SiH₂* → SiH* + H* on the Si-terminated Mo₃Si(110) surface | r2SCAN+rVV10//rev-vdW-DF2 (remark: the same calculation in rev-vdW-DF2 missed its lab check; the top lies below the separated reactants or products) | activation barrier from the adsorbed reactant 0.16 eV
amorphous SiO₂ surface with a coverage of 4.1 OH/nm², etch step (*O)2SiF2 + MeOH(g) → (*O)SiF2(OCH3) + *OH (MeOH breaking the Si-O back bond; once the site has reacted with 1 HF), reacting Si: initial d(Si-F) = 1.57, 1.58 Å, d(Si-O) = 1.59, 1.61 Å, 1.61 Å bond broken, 1.45 nm² supercell | rev-vdW-DF2//r2SCAN+rVV10 (remark: r2SCAN+rVV10 missed its lab check on barriers; a higher saddle may lie on the way; one patch of a glass that a learned potential made; one site of one small amorphous model; the surface is metastable, as it has a lower form) | activation barrier (from the adsorbed state) 1.49 eV | transition-state energy (relative to the separated reactants) 0.65 eV | reverse barrier 1.03 eV